Computed values

Task: estimate the r²SCAN on r²SCAN+rVV10 geometries result for a surface Ir atom (bonded to 9 Ir, and to C of the adsorbate; 0.1 Å above the adsorbate-free surface's top heavy atom) beside reacted MgCp2 (split into C5H5Mg (on Ir) and C5H5 (on Ir)) on uncovered (111) face of iridium (coverage 0.98 per nm²) (remark: other products may be lower).
Answer: Bader charge on Ir in the ground state 0.07 e and net Bader charge of the core-ionized iridium atom, core-hole charge included -0.10 e